Compound & Case & Theory & Remark & Result \\
\hline
the gas-phase dissociative ionization e⁻ + MoCpH → MoCp + H⁺ + 2 e⁻ & - & B2GP-PLYP-D3(BJ)//ωB97X-D3(BJ) & not checked against measurements; a ground state's spin is unsure & thermochemical threshold energy at 0 K 16.76 eV \\
aqueous Si-N scission with F⁻ as the etching species (Si(NH$_{2}$)$_{3}$-NHCH$_{3}$ cluster for SiCN) & 3 additional explicit water molecules, 1 M etchant, associative mechanism & r²SCAN-D4/SMD//B3LYP-D4 & this method missed its lab check; the change with temperature is unreliable; ωB97M-V's Si-N barriers are far below those from measured etch rates & log10 of the Eyring rate per bond in s⁻¹ (80 °C, 1 mol/L of etchant) 1.3 \\
gas-phase dissociative electron attachment e⁻ + RhCp(CO)(PH3) → RhCp(PH3)⁻ + CO & - & r²SCAN-D4//ωB97X-D3(BJ) & not checked against measurements & thermochemical threshold energy at 0 K 1.67 eV \\
CpH adsorbed on Al/Ni-terminated NiAl(110) precovered with 6.4 Al(CH3) per nm² & 0.94 nm² cell & optB88-vdW//rev-vdW-DF2 & the same calculation in rev-vdW-DF2 missed its lab check on clean surfaces & adsorption energy (negative if bound) -0.37 eV \\